DFT results

Within DFT (r2SCAN), BaCdAu₂Ga [I4̄m2, no. 119] is found to have a phonon-limited resistivity at 300 K of 35 μΩ cm.